Computed values

crystal & system & method & remark & result \\
\hline
free-standing (111) slab of monoclinic (P21/c) Hf$_{0.5}$Zr$_{0.5}$O$_2$ with 3 cation layers & Hf and Zr ordered in alternating planes, 4 × (O → 2 F) per face per 49 Å² surface cell & r2SCAN+rVV10 & not checked against measurements & mean bond length of O bound to 3 cations (at the surface) 2.06 Å; mean Bader charge of O bound to 3 cations (at the surface) -1.27 e; mean bond length of O bound to 4 cations (at the surface) 2.21 Å; mean Bader charge of O bound to 4 cations (at the surface) -1.34 e \\
polar o-phase (Pca21) ZrO$_2$ (011) film with 8 layers of metal ions and vacuum on both sides & polar axis: c, positive face: 1 × (O → N) per cell, negative face: 1 × (O → F) per cell, cell area: 38 Å² & r2SCAN+rVV10 & not checked against measurements & mean bond length of O bound to 3 cations (at the polarization's positive face) 2.16 Å; mean Bader charge of O bound to 3 cations (at the polarization's positive face) -1.32 e \\
free-standing (001) slab of monoclinic (P21/c) HfO$_2$ with 6 cation layers & adsorbate density 2 NH$_3$/26 Å² on each face & r2SCAN+rVV10 & not checked against measurements & mean bond length of O bound to 3 cations (at the surface) 2.10 Å; mean Bader charge of O bound to 3 cations (at the surface) -1.31 e; mean bond length of OH bound to 2 cations (at the surface) 2.14 Å; mean Bader charge of OH bound to 2 cations (at the surface) -0.71 e \\